Simulation summary

r2SCAN+U+rVV10 predicts that CrMoF₇ [P1̄] has a volume per atom of 12.4 Å^3/atom.
r2SCAN meta-GGA gives NbVMn₆ [P4/mmm] a formation energy per atom of -0.02 eV atom⁻¹.
r2SCAN+U predicts that Ti₃V₁₀O₁₆ [R3̄m] has a formation energy per atom of -2.53 eV atom⁻¹.
PBEsol+Gutzwiller gives NiPd [R3̄m] a mass enhancement in the Gutzwiller approximation of 1.50, a Sommerfeld constant per mole of formula units from the Gutzwiller method of 14.7 mJ/(mol K²) and a √⟨m_z²⟩ on the most magnetic site (DFT+Gutzwiller) of 1.20 Bohr magnetons.
r2SCAN meta-GGA gives Er2Mn3Al [R-3m] (remark: 4f moments left out) a maximum magnetic moment on an individual atom of 3.80 Bohr magnetons, a magnetisation μ0M of 0.00 T, a magnitude of the spin polarisation P at the Fermi energy of 0.00 % and an energetic preference for ferromagnetism over the lowest-lying alternative ordering of -149 meV per magnetic atom.
r2SCAN+rVV10 predicts that In₄As₂Se₃ [Cc] has a calculated band gap of 0.88 eV.
r2SCAN meta-GGA predicts that Mn₂Au₃ [I4/mmm] has a total magnetic moment per atom of 0.00 Bohr magnetons per atom.
r2SCAN meta-GGA predicts that Ca₂CuGe₂As [P3m1] has a volume per atom of 21.6 Å^3/atom.